Relaxed structures from a DFT study of Sc on Si's site at the Si core of the basal 90° Shockley partial in SiC (P63mc)

They can include metastable forms and reference structures, such as a clean host or a free molecule. Learned potentials proposed many of the starting structures, and made any amorphous part.

The defect in the dipole's cell (C448ScSi447, charge -1), relaxed in r2SCAN:
896
Lattice="19.5304 -20.1947 -1.4829 17.7455 20.1947 1.5496 0 0 12.3107" pbc="T T T"
C 7.014 -2.979 -0.083
Si 5.335 -2.253 -0.099
C 19.106 -17.97 -0.016
Si 20.9 -17.346 -0.023
C 20.985 -15.451 -0.002
C 15.69 -15.427 0.005
Si 17.46 -14.805 0.005
Si 22.775 -14.826 0.001
C 17.499 -12.909 0.021
C 22.815 -12.92 0.024
Si 15.734 -12.28 0.023
Si 21.041 -12.286 0.024
Si 26.389 -12.312 0.045
C 10.428 -10.416 0.029
C 15.736 -10.398 0.038
C 21.053 -10.389 0.04
C 26.4 -10.394 0.05
Si 13.962 -9.783 0.038
Si 19.272 -9.76 0.042
Si 24.621 -9.743 0.046
C 8.648 -7.951 0.007
Si 10.421 -7.359 0.04
C 31.825 -5.335 0.035
Si 6.936 -4.853 -0.031
Si 28.199 -4.56 0.043
C 33.752 -2.818 0.012
C 28.212 -2.571 0.027
Si 31.982 -2.156 0.007
C 13.941 -7.902 0.053
C 19.252 -7.863 0.057
C 24.62 -7.825 0.057
C 29.975 -7.826 0.052
Si 15.696 -7.261 0.06
Si 21.024 -7.228 0.059
Si 26.405 -7.168 0.058
C 10.413 -5.509 0.062
C 15.644 -5.376 0.081
C 20.971 -5.337 0.074
C 26.395 -5.244 0.065
Si 12.14 -4.821 0.083
Si 17.392 -4.728 0.081
Si 22.741 -4.687 0.076
C 12.084 -2.935 0.129
C 17.275 -2.836 0.1
C 22.624 -2.795 0.093
Si 15.48 -2.22 0.115
Si 20.796 -2.186 0.095
Si 26.272 -2.064 0.086
C 15.251 -0.334 0.142
C 20.575 -0.303 0.11
Si 18.769 0.323 0.11
Si 24.122 0.396 0.113
Si 10.321 -2.408 0.155
C 26.016 -0.164 0.155
Si 13.425 0.278 0.192
C 9.897 -0.574 0.451
C 8.31 -0.558 1.102
Si 7.892 -2.392 1.443
C 2.935 -0.318 1.423
Si 4.761 0.293 1.372
C 4.939 2.185 1.436
Si 6.778 2.769 1.441
Si 18.245 -17.334 1.527
C 23.658 -15.47 1.536
C 18.33 -15.441 1.541
Si 14.831 -14.781 1.546
Si 20.109 -14.812 1.541
Si 7.768 -7.351 1.54
C 7.781 -5.494 1.523
C 4.441 -2.875 1.452
Si 2.717 -2.213 1.459
Si 34.678 -2.186 1.547
C 34.893 -0.293 1.526
Si 36.688 0.332 1.523
Si 31.449 0.367 1.517
C 31.589 2.266 1.54
Si 33.355 2.876 1.54
Si 28.176 3.026 1.545
C 6.82 4.678 1.496
Si 10.43 10.44 1.543
C 15.802 12.308 1.534
C 21.1 12.284 1.536
Si 17.586 12.932 1.531
Si 22.872 12.887 1.537
Si 12.248 12.968 1.532
C 17.648 14.823 1.513
C 22.91 14.764 1.514
Si 14.107 15.482 1.513
Si 19.437 15.452 1.506
C 19.56 17.349 1.477
Si 17.815 17.996 1.483
C 14.857 -12.895 1.561
C 20.152 -12.912 1.56
C 25.489 -12.943 1.577
Si 13.09 -12.276 1.562
Si 18.382 -12.284 1.562
Si 23.712 -12.293 1.568
C 13.088 -10.407 1.574
C 18.389 -10.394 1.578
C 23.726 -10.387 1.581
Si 11.313 -9.809 1.571
Si 16.612 -9.767 1.58
Si 21.943 -9.752 1.582
Si 27.292 -9.743 1.591
C 11.302 -7.946 1.579
C 16.588 -7.876 1.596
C 21.931 -7.847 1.595
C 27.299 -7.815 1.595
Si 13.054 -7.301 1.594
Si 18.352 -7.243 1.599
Si 23.711 -7.203 1.598
Si 29.084 -7.167 1.59
C 13.019 -5.426 1.618
C 18.295 -5.355 1.616
C 23.673 -5.303 1.609
C 29.103 -5.235 1.583
Si 9.544 -4.918 1.603
Si 14.752 -4.754 1.624
Si 20.055 -4.713 1.616
Si 30.945 -4.676 1.574
Si 25.457 -4.632 1.608
C 19.933 -2.821 1.63
C 31.043 -2.796 1.555
C 25.372 -2.725 1.622
Si 18.125 -2.202 1.638
Si 23.504 -2.15 1.628
Si 29.273 -2.07 1.59
C 17.915 -0.317 1.648
C 23.27 -0.27 1.644
C 29.77 -0.298 1.596
Si 21.44 0.341 1.635
C 10.508 2.085 1.647
C 15.935 2.202 1.64
C 21.251 2.231 1.621
C 26.422 2.412 1.628
Si 12.302 2.769 1.643
Si 17.698 2.838 1.625
Si 22.991 2.877 1.62
C 12.235 4.672 1.601
C 17.612 4.727 1.601
C 22.921 4.762 1.597
C 28.172 4.882 1.571
Si 8.626 5.289 1.561
Si 14.019 5.332 1.598
Si 19.378 5.366 1.595
Si 24.666 5.432 1.589
Si 29.946 5.446 1.557
C 8.636 7.221 1.554
C 13.991 7.239 1.576
C 19.338 7.259 1.577
C 24.641 7.303 1.577
C 29.953 7.32 1.572
Si 12.204 7.865 1.568
Si 17.558 7.88 1.574
Si 22.869 7.895 1.575
Si 28.179 7.918 1.573
C 12.207 9.777 1.551
C 17.551 9.771 1.556
C 22.856 9.768 1.561
Si 15.777 10.407 1.552
Si 21.089 10.397 1.555
Si 26.398 10.379 1.567
C 9.559 -3.087 1.666
C 14.65 -2.861 1.653
Si 12.867 -2.261 1.677
Si 16.103 0.308 1.669
C 12.575 -0.378 1.758
Si 10.704 0.185 1.89
Si 26.643 0.582 1.86
Si 7.493 0.207 2.75
C 5.623 -0.359 2.881
Si 28.879 0.548 2.909
Si 6.936 -4.853 3.047
C 7.014 -2.979 2.995
Si 5.336 -2.253 2.979
Si 2.076 0.321 2.973
C 7.686 2.106 2.97
C 2.243 2.214 2.994
Si 4.056 2.827 2.983
Si 5.93 5.334 3.036
C 20.292 14.808 3.05
Si 22.072 15.423 3.045
Si 16.783 15.465 3.05
C 16.905 17.361 3.029
C 19.107 -17.97 3.063
Si 20.901 -17.345 3.056
C 20.985 -15.45 3.076
C 15.689 -15.426 3.083
Si 17.46 -14.804 3.083
Si 22.776 -14.826 3.079
C 17.499 -12.909 3.099
C 22.815 -12.92 3.102
Si 15.734 -12.28 3.102
Si 21.041 -12.286 3.102
Si 26.389 -12.312 3.123
C 10.428 -10.415 3.108
C 15.736 -10.398 3.116
C 21.053 -10.39 3.117
C 26.4 -10.394 3.127
Si 13.962 -9.782 3.117
Si 19.272 -9.76 3.12
Si 24.62 -9.745 3.124
C 8.648 -7.951 3.085
C 13.941 -7.902 3.131
C 19.251 -7.863 3.135
C 24.617 -7.828 3.134
C 29.975 -7.825 3.131
Si 10.421 -7.358 3.117
Si 15.696 -7.261 3.138
Si 21.024 -7.229 3.137
Si 26.401 -7.173 3.135
C 10.413 -5.508 3.14
C 26.386 -5.253 3.142
C 31.822 -5.326 3.12
Si 28.186 -4.574 3.125
C 33.753 -2.817 3.094
C 28.177 -2.616 3.11
Si 31.986 -2.146 3.087
C 32.288 -0.265 3.064
Si 34.058 0.347 3.074
C 34.212 2.239 3.079
C 29.007 2.403 3.082
Si 9.544 2.693 3.138
Si 30.768 2.94 3.078
C 9.527 4.627 3.118
C 14.933 4.71 3.142
C 20.272 4.739 3.136
C 25.54 4.841 3.134
C 30.812 4.817 3.095
Si 11.319 5.297 3.13
Si 16.707 5.354 3.135
Si 22.029 5.383 3.132
Si 27.299 5.471 3.108
C 11.31 7.22 3.109
C 16.67 7.252 3.115
C 21.993 7.269 3.116
C 27.291 7.333 3.113
Si 9.531 7.868 3.094
Si 14.884 7.873 3.112
Si 20.219 7.884 3.113
Si 25.518 7.914 3.114
C 9.537 9.79 3.083
C 14.883 9.77 3.094
C 20.207 9.768 3.097
C 25.51 9.776 3.107
Si 13.106 10.415 3.089
Si 18.438 10.404 3.092
Si 23.738 10.387 3.098
C 13.13 12.323 3.075
C 18.459 12.299 3.073
C 23.739 12.26 3.08
Si 14.922 12.943 3.071
Si 20.235 12.919 3.071
C 14.982 14.837 3.056
C 15.644 -5.376 3.158
C 20.97 -5.337 3.15
Si 12.14 -4.82 3.161
Si 17.392 -4.728 3.158
Si 22.741 -4.688 3.151
C 12.084 -2.934 3.206
C 17.275 -2.836 3.176
C 22.625 -2.794 3.162
Si 10.321 -2.408 3.233
Si 15.48 -2.22 3.192
Si 20.796 -2.185 3.166
Si 26.239 -2.075 3.18
C 15.25 -0.334 3.217
C 20.58 -0.302 3.169
Si 18.77 0.323 3.178
Si 24.051 0.372 3.223
C 13.242 2.17 3.193
C 18.602 2.216 3.164
C 23.862 2.263 3.167
Si 15.016 2.818 3.174
Si 20.355 2.852 3.156
Si 25.566 2.98 3.164
C 25.845 -0.222 3.315
Si 13.425 0.278 3.268
C 9.898 -0.574 3.529
C 8.311 -0.558 4.18
Si 4.761 0.293 4.45
C 4.441 -2.875 4.53
Si 7.892 -2.392 4.521
Si 2.717 -2.213 4.537
C 2.937 -0.317 4.501
C 29.606 -0.178 4.515
C 4.94 2.185 4.513
Si 6.778 2.769 4.519
C 18.014 19.892 4.543
Si 18.242 -17.335 4.605
C 23.658 -15.47 4.614
C 18.328 -15.442 4.619
Si 14.828 -14.782 4.625
Si 20.108 -14.813 4.619
C 14.855 -12.896 4.638
C 20.151 -12.913 4.637
Si 13.088 -12.278 4.641
Si 18.381 -12.285 4.641
Si 23.712 -12.293 4.646
Si 11.313 -9.809 4.649
Si 7.768 -7.351 4.617
C 7.781 -5.495 4.6
C 31.002 -2.756 4.631
Si 34.678 -2.184 4.627
Si 29.207 -2.036 4.62
C 34.9 -0.292 4.613
Si 36.692 0.332 4.606
Si 31.41 0.384 4.57
C 31.586 2.275 4.615
Si 33.357 2.878 4.618
Si 28.166 3.018 4.632
C 6.82 4.678 4.573
C 28.173 4.87 4.638
Si 8.626 5.289 4.638
Si 29.945 5.446 4.637
C 8.636 7.221 4.632
C 29.952 7.319 4.649
Si 12.204 7.865 4.646
C 12.207 9.777 4.63
C 17.55 9.771 4.634
C 22.855 9.769 4.639
Si 10.43 10.441 4.622
Si 15.777 10.407 4.63
Si 21.088 10.398 4.633
Si 26.398 10.38 4.645
C 15.802 12.308 4.613
C 21.1 12.284 4.614
Si 17.586 12.932 4.61
Si 22.872 12.887 4.614
Si 12.247 12.972 4.614
C 17.649 14.823 4.591
C 22.91 14.764 4.592
Si 14.107 15.484 4.594
Si 19.438 15.452 4.584
C 19.561 17.349 4.556
Si 17.816 17.996 4.562
C 25.489 -12.944 4.655
C 13.087 -10.408 4.652
C 18.388 -10.395 4.656
C 23.726 -10.388 4.659
Si 16.612 -9.767 4.658
Si 21.942 -9.754 4.66
Si 27.292 -9.744 4.669
C 11.302 -7.946 4.657
C 16.588 -7.876 4.674
C 21.928 -7.85 4.673
C 27.297 -7.817 4.672
Si 13.054 -7.3 4.672
Si 18.352 -7.243 4.677
Si 23.707 -7.207 4.675
Si 29.082 -7.167 4.67
C 13.02 -5.425 4.696
C 18.295 -5.355 4.693
C 23.664 -5.31 4.687
C 29.096 -5.237 4.663
Si 9.544 -4.918 4.68
Si 14.753 -4.753 4.702
Si 20.054 -4.713 4.692
Si 30.928 -4.655 4.652
Si 25.446 -4.644 4.688
C 9.559 -3.087 4.744
C 14.652 -2.86 4.73
C 19.932 -2.82 4.704
C 25.346 -2.749 4.705
Si 18.124 -2.201 4.713
Si 23.483 -2.153 4.708
C 17.913 -0.316 4.72
C 23.189 -0.278 4.731
Si 16.103 0.309 4.743
Si 21.402 0.34 4.716
C 10.509 2.085 4.725
C 15.933 2.202 4.716
C 21.238 2.232 4.699
C 26.423 2.39 4.7
Si 12.302 2.769 4.721
Si 17.696 2.838 4.701
Si 22.978 2.879 4.697
C 12.236 4.672 4.678
C 17.611 4.726 4.677
C 22.914 4.765 4.674
Si 14.019 5.332 4.675
Si 19.376 5.366 4.672
Si 24.659 5.435 4.668
C 13.991 7.239 4.653
C 19.337 7.259 4.654
C 24.638 7.306 4.655
Si 17.558 7.88 4.651
Si 22.867 7.896 4.652
Si 28.178 7.92 4.652
Si 12.868 -2.261 4.754
C 12.577 -0.378 4.836
Si 26.612 0.541 4.921
Si 10.705 0.185 4.968
Si 7.493 0.207 5.828
C 5.623 -0.359 5.959
Si 28.795 0.551 6.021
C 7.686 2.106 6.048
C 19.104 -17.97 6.14
Si 20.9 -17.346 6.133
Si 6.936 -4.853 6.125
C 7.014 -2.979 6.073
Si 5.336 -2.253 6.056
C 32.232 -0.262 6.123
Si 2.078 0.321 6.051
Si 34.032 0.347 6.141
C 2.244 2.214 6.072
Si 4.056 2.827 6.061
Si 5.93 5.334 6.114
Si 14.922 12.944 6.15
Si 20.235 12.919 6.149
C 14.982 14.838 6.135
C 20.292 14.808 6.128
Si 22.072 15.423 6.122
Si 16.783 15.466 6.128
C 16.905 17.361 6.108
C 20.984 -15.451 6.154
C 15.686 -15.428 6.161
Si 17.458 -14.805 6.161
Si 22.775 -14.826 6.157
C 17.498 -12.91 6.177
C 22.815 -12.92 6.18
Si 15.733 -12.281 6.18
Si 21.04 -12.287 6.18
Si 26.389 -12.312 6.201
C 10.428 -10.417 6.184
C 15.736 -10.399 6.194
C 21.052 -10.391 6.195
C 26.4 -10.395 6.205
Si 13.962 -9.783 6.194
Si 19.271 -9.761 6.198
Si 24.619 -9.745 6.201
C 8.648 -7.952 6.162
C 13.941 -7.902 6.209
C 19.25 -7.864 6.213
C 24.616 -7.829 6.212
C 29.975 -7.825 6.209
Si 10.421 -7.359 6.195
Si 15.696 -7.261 6.216
Si 21.021 -7.23 6.215
Si 26.401 -7.174 6.213
C 10.413 -5.508 6.218
C 15.645 -5.376 6.236
C 20.966 -5.339 6.229
C 26.383 -5.257 6.22
C 31.816 -5.316 6.193
Si 12.14 -4.82 6.239
Si 17.393 -4.727 6.236
Si 22.736 -4.692 6.229
Si 28.18 -4.565 6.198
C 22.611 -2.8 6.242
C 33.74 -2.811 6.168
C 28.162 -2.594 6.177
Si 20.786 -2.184 6.245
Si 31.966 -2.145 6.165
C 20.547 -0.303 6.249
C 18.594 2.216 6.242
C 34.204 2.238 6.156
C 23.847 2.263 6.237
C 28.998 2.402 6.159
Si 9.544 2.693 6.216
Si 20.346 2.854 6.234
Si 30.759 2.936 6.16
Si 25.557 2.972 6.232
C 9.527 4.627 6.195
C 14.934 4.71 6.22
C 20.268 4.74 6.214
C 25.536 4.836 6.205
C 30.808 4.814 6.173
Si 11.319 5.297 6.208
Si 16.708 5.353 6.213
Si 22.025 5.385 6.209
Si 27.297 5.461 6.185
C 11.31 7.22 6.187
C 16.67 7.252 6.193
C 21.992 7.271 6.193
C 27.291 7.326 6.188
Si 9.531 7.868 6.172
Si 14.884 7.873 6.189
Si 20.218 7.885 6.191
Si 25.518 7.913 6.191
C 9.537 9.789 6.161
C 14.883 9.771 6.172
C 20.206 9.768 6.174
C 25.51 9.775 6.184
Si 13.106 10.416 6.167
Si 18.438 10.404 6.17
Si 23.738 10.386 6.176
C 13.13 12.325 6.154
C 18.459 12.299 6.151
C 23.74 12.26 6.158
C 12.085 -2.934 6.284
C 17.278 -2.834 6.254
Si 10.322 -2.408 6.311
Si 15.482 -2.219 6.27
Si 26.206 -2.07 6.251
C 15.254 -0.334 6.295
Si 13.427 0.278 6.346
Si 18.755 0.323 6.257
Si 23.995 0.368 6.286
C 13.243 2.17 6.271
Si 15.017 2.818 6.252
C 25.751 -0.234 6.35
C 9.898 -0.574 6.607
C 8.311 -0.558 7.257
Si 4.762 0.293 7.528
C 4.442 -2.875 7.608
Si 7.892 -2.392 7.598
Si 2.718 -2.213 7.614
C 2.937 -0.318 7.579
C 29.596 -0.179 7.583
C 4.94 2.185 7.591
Si 6.778 2.769 7.596
C 19.562 17.349 7.634
Si 17.817 17.996 7.64
C 18.019 19.891 7.622
Si 18.24 -17.335 7.682
C 23.658 -15.47 7.691
C 18.328 -15.442 7.696
Si 14.824 -14.787 7.703
Si 20.107 -14.813 7.696
C 14.854 -12.899 7.716
C 20.151 -12.913 7.715
C 25.489 -12.944 7.732
Si 13.088 -12.28 7.719
Si 18.381 -12.285 7.718
Si 23.712 -12.293 7.724
C 13.087 -10.409 7.73
C 18.388 -10.395 7.733
C 23.725 -10.388 7.737
Si 11.313 -9.81 7.726
Si 16.612 -9.768 7.736
Si 21.941 -9.754 7.737
Si 27.292 -9.743 7.747
C 11.302 -7.946 7.734
Si 7.768 -7.351 7.695
Si 13.054 -7.301 7.749
Si 29.081 -7.165 7.745
C 7.781 -5.495 7.678
C 29.093 -5.235 7.736
Si 30.926 -4.653 7.731
C 30.997 -2.756 7.712
Si 34.674 -2.184 7.701
Si 29.2 -2.027 7.691
C 34.888 -0.292 7.678
Si 36.686 0.332 7.677
Si 31.391 0.379 7.66
C 31.58 2.271 7.693
Si 33.35 2.875 7.698
Si 28.154 3.004 7.714
C 6.82 4.678 7.651
C 22.911 4.767 7.749
C 28.17 4.862 7.717
Si 8.626 5.289 7.716
Si 24.657 5.437 7.741
Si 29.941 5.44 7.717
C 8.636 7.221 7.71
C 13.991 7.239 7.731
C 19.337 7.259 7.733
C 24.638 7.307 7.731
C 29.951 7.315 7.727
Si 12.204 7.865 7.724
Si 17.558 7.88 7.73
Si 22.866 7.896 7.73
Si 28.177 7.917 7.728
C 12.207 9.777 7.707
C 17.55 9.77 7.712
C 22.855 9.769 7.717
Si 10.43 10.441 7.699
Si 15.777 10.407 7.707
Si 21.088 10.398 7.71
Si 26.398 10.379 7.723
C 15.803 12.308 7.69
C 21.1 12.284 7.691
Si 17.586 12.932 7.687
Si 22.872 12.887 7.692
Si 12.244 12.978 7.689
C 17.649 14.823 7.669
C 22.911 14.764 7.67
Si 14.102 15.488 7.67
Si 19.438 15.452 7.662
C 16.588 -7.876 7.752
C 21.927 -7.851 7.751
C 27.297 -7.817 7.751
Si 18.352 -7.243 7.755
Si 23.706 -7.208 7.753
C 13.02 -5.425 7.773
C 18.295 -5.355 7.772
C 23.661 -5.312 7.765
Si 9.544 -4.918 7.758
Si 14.753 -4.753 7.78
Si 20.054 -4.712 7.772
Si 25.441 -4.647 7.763
C 9.559 -3.088 7.821
C 14.652 -2.86 7.808
C 19.933 -2.818 7.788
C 25.332 -2.758 7.779
Si 12.868 -2.261 7.832
Si 18.125 -2.2 7.795
Si 23.47 -2.152 7.783
C 17.914 -0.315 7.806
C 23.14 -0.282 7.798
Si 16.103 0.309 7.826
Si 21.377 0.339 7.79
C 10.509 2.085 7.802
C 15.933 2.202 7.796
C 21.229 2.233 7.774
C 26.409 2.389 7.762
Si 12.303 2.769 7.798
Si 17.696 2.837 7.781
Si 22.969 2.882 7.768
C 12.236 4.672 7.756
C 17.611 4.726 7.757
Si 14.02 5.331 7.753
Si 19.376 5.366 7.751
C 12.577 -0.378 7.913
Si 26.58 0.517 7.889
Si 10.705 0.185 8.045
Si 7.493 0.207 8.906
C 5.623 -0.359 9.037
Si 5.336 -2.253 9.134
Si 2.075 0.321 9.127
Si 28.754 0.511 9.145
C 7.686 2.106 9.125
C 2.243 2.213 9.149
Si 4.055 2.827 9.139
C 19.105 -17.97 9.217
Si 20.9 -17.346 9.21
C 20.984 -15.451 9.231
C 15.686 -15.429 9.238
Si 17.457 -14.806 9.239
Si 22.775 -14.826 9.234
C 8.648 -7.952 9.24
Si 6.936 -4.853 9.202
C 7.014 -2.979 9.15
C 33.745 -2.814 9.242
C 28.156 -2.608 9.243
Si 31.973 -2.142 9.241
C 32.253 -0.261 9.196
Si 34.036 0.347 9.215
C 34.204 2.238 9.233
C 28.988 2.378 9.236
Si 30.746 2.922 9.239
Si 5.93 5.334 9.191
Si 9.53 7.868 9.249
C 9.537 9.789 9.238
C 14.883 9.771 9.249
Si 13.106 10.417 9.243
Si 18.438 10.404 9.247
C 13.129 12.326 9.228
C 18.459 12.299 9.229
C 23.74 12.26 9.236
Si 14.922 12.945 9.226
Si 20.235 12.919 9.226
C 14.981 14.839 9.21
C 20.293 14.807 9.205
Si 22.073 15.422 9.2
Si 16.782 15.466 9.204
C 16.902 17.363 9.183
C 17.498 -12.91 9.254
C 22.815 -12.92 9.258
Si 15.733 -12.282 9.257
Si 21.041 -12.286 9.258
Si 26.389 -12.312 9.278
C 10.428 -10.417 9.262
C 15.736 -10.399 9.271
C 21.052 -10.39 9.273
C 26.4 -10.394 9.283
Si 13.962 -9.783 9.271
Si 19.272 -9.761 9.275
Si 24.619 -9.745 9.279
C 13.941 -7.902 9.286
C 19.251 -7.863 9.291
C 24.616 -7.829 9.29
C 29.975 -7.824 9.285
Si 10.421 -7.359 9.273
Si 15.696 -7.261 9.293
Si 21.023 -7.229 9.293
Si 26.4 -7.173 9.291
C 10.413 -5.509 9.295
C 15.645 -5.376 9.314
C 20.969 -5.337 9.308
C 26.381 -5.255 9.299
C 31.819 -5.324 9.266
Si 12.14 -4.821 9.316
Si 17.393 -4.728 9.315
Si 22.739 -4.688 9.31
Si 28.177 -4.569 9.27
C 17.277 -2.835 9.334
C 22.62 -2.795 9.33
Si 15.481 -2.219 9.348
Si 20.792 -2.183 9.329
Si 26.206 -2.071 9.306
C 20.565 -0.3 9.347
C 25.681 -0.25 9.324
Si 18.763 0.324 9.346
Si 23.963 0.371 9.326
C 13.243 2.17 9.35
C 18.598 2.216 9.324
C 23.841 2.266 9.305
Si 9.544 2.693 9.294
Si 15.017 2.818 9.331
Si 20.351 2.852 9.315
Si 25.548 2.984 9.286
C 9.527 4.627 9.273
C 14.933 4.71 9.298
C 20.271 4.739 9.294
C 25.534 4.844 9.277
C 30.804 4.806 9.251
Si 11.319 5.297 9.286
Si 16.708 5.353 9.292
Si 22.028 5.384 9.288
Si 27.299 5.46 9.262
C 11.31 7.22 9.264
C 16.67 7.252 9.271
C 21.993 7.27 9.272
C 27.291 7.326 9.265
Si 14.884 7.873 9.267
Si 20.219 7.884 9.269
Si 25.519 7.911 9.268
C 20.207 9.768 9.252
C 25.51 9.774 9.262
Si 23.738 10.386 9.254
C 12.085 -2.935 9.361
Si 10.322 -2.408 9.388
C 15.253 -0.334 9.375
Si 13.426 0.278 9.425
C 9.898 -0.574 9.684
C 8.311 -0.558 10.335
C 29.689 -0.279 10.544
Si 4.761 0.293 10.605
C 4.441 -2.875 10.685
Si 7.892 -2.392 10.676
Si 2.716 -2.213 10.692
Si 29.253 -2.061 10.721
C 2.935 -0.318 10.656
Si 31.394 0.372 10.735
Si 26.538 0.554 10.715
C 4.94 2.185 10.669
Si 6.778 2.769 10.674
C 6.82 4.677 10.729
C 17.648 14.824 10.746
C 22.911 14.764 10.747
Si 14.103 15.487 10.746
Si 19.438 15.452 10.739
C 19.56 17.349 10.71
Si 17.815 17.996 10.716
C 18.013 19.891 10.696
Si 18.241 -17.336 10.759
C 23.658 -15.47 10.769
C 18.328 -15.442 10.774
Si 14.825 -14.786 10.78
Si 20.108 -14.813 10.774
C 14.856 -12.897 10.794
C 20.151 -12.913 10.793
C 25.489 -12.944 10.81
Si 13.089 -12.278 10.795
Si 18.381 -12.285 10.795
Si 23.712 -12.293 10.801
C 13.087 -10.408 10.807
C 18.388 -10.394 10.811
C 23.726 -10.387 10.815
Si 11.313 -9.81 10.803
Si 16.612 -9.767 10.813
Si 21.943 -9.752 10.815
Si 27.292 -9.743 10.825
C 11.302 -7.946 10.812
C 16.588 -7.876 10.829
C 21.93 -7.848 10.829
C 27.298 -7.815 10.828
Si 7.768 -7.351 10.772
Si 13.054 -7.301 10.827
Si 18.352 -7.243 10.832
Si 23.71 -7.204 10.831
Si 29.082 -7.165 10.823
C 7.781 -5.495 10.756
C 18.295 -5.355 10.849
C 23.67 -5.304 10.844
C 29.099 -5.232 10.813
Si 9.544 -4.919 10.835
Si 30.939 -4.67 10.807
Si 25.453 -4.634 10.846
C 31.029 -2.787 10.787
Si 34.675 -2.186 10.777
C 34.89 -0.293 10.755
Si 36.686 0.332 10.755
C 31.576 2.266 10.773
C 26.4 2.41 10.82
Si 22.984 2.88 10.848
Si 33.345 2.873 10.775
Si 28.165 2.991 10.798
C 12.236 4.672 10.834
C 17.612 4.727 10.835
C 22.918 4.764 10.83
C 28.17 4.862 10.791
Si 8.626 5.289 10.794
Si 14.019 5.332 10.831
Si 19.378 5.366 10.829
Si 24.664 5.432 10.822
Si 29.941 5.436 10.797
C 8.636 7.221 10.787
C 13.991 7.239 10.809
C 19.338 7.259 10.811
C 24.641 7.303 10.811
C 29.952 7.314 10.805
Si 12.203 7.865 10.801
Si 17.558 7.88 10.807
Si 22.869 7.895 10.809
Si 28.179 7.916 10.805
C 12.207 9.777 10.784
C 17.551 9.77 10.789
C 22.856 9.768 10.795
Si 10.43 10.441 10.777
Si 15.777 10.407 10.785
Si 21.089 10.397 10.788
Si 26.398 10.378 10.8
C 15.802 12.308 10.767
C 21.101 12.284 10.769
Si 17.586 12.932 10.764
Si 22.872 12.887 10.77
Si 12.245 12.974 10.764
C 13.02 -5.426 10.851
Si 14.753 -4.754 10.857
Si 20.055 -4.712 10.85
C 9.559 -3.088 10.899
C 14.651 -2.86 10.886
C 19.933 -2.82 10.867
C 25.361 -2.73 10.869
Si 12.868 -2.261 10.91
Si 18.125 -2.201 10.873
Si 23.492 -2.147 10.869
C 17.915 -0.316 10.887
C 23.222 -0.271 10.909
Si 16.104 0.309 10.905
Si 21.419 0.341 10.889
C 10.509 2.085 10.88
C 15.935 2.202 10.874
C 21.244 2.232 10.858
Si 12.302 2.769 10.876
Si 17.698 2.838 10.86
C 12.576 -0.378 10.991
Si 10.705 0.185 11.123
Si 7.493 0.207 11.983
C 5.622 -0.359 12.114
Si 2.075 0.321 12.205
C 7.685 2.106 12.203
C 2.243 2.213 12.226
Si 4.055 2.827 12.216
C 32.255 -0.272 12.277
Sc 28.57 0.275 12.252
Si 34.04 0.343 12.294
C 34.206 2.236 12.309
C 28.98 2.417 12.33
Si 30.729 2.913 12.318
C 30.812 4.808 12.331
Si 5.93 5.334 12.269
Si 27.305 5.463 12.338
C 11.31 7.22 12.342
C 16.67 7.252 12.349
C 21.994 7.269 12.35
C 27.293 7.328 12.343
Si 9.53 7.868 12.327
Si 14.884 7.872 12.345
Si 20.219 7.884 12.347
Si 25.521 7.911 12.347
C 9.537 9.79 12.316
C 14.883 9.77 12.326
C 20.207 9.768 12.33
C 25.511 9.774 12.34
Si 13.106 10.415 12.32
Si 18.438 10.404 12.325
Si 23.738 10.386 12.331
C 13.13 12.323 12.305
C 18.459 12.299 12.306
C 23.74 12.26 12.314
Si 14.922 12.944 12.303
Si 20.235 12.919 12.304
C 14.982 14.837 12.286
C 20.292 14.807 12.283
Si 22.072 15.423 12.278
Si 16.782 15.465 12.281
C 16.904 17.362 12.26
C 13.243 2.17 12.427
C 18.603 2.216 12.401
C 23.87 2.269 12.391
Si 9.544 2.693 12.371
Si 15.017 2.818 12.408
Si 20.356 2.853 12.393
Si 25.574 2.972 12.378
C 9.527 4.627 12.35
C 14.933 4.71 12.375
C 20.273 4.739 12.371
C 25.546 4.835 12.362
Si 11.319 5.297 12.363
Si 16.708 5.354 12.369
Si 22.03 5.382 12.366
C 18.014 19.891 13.774
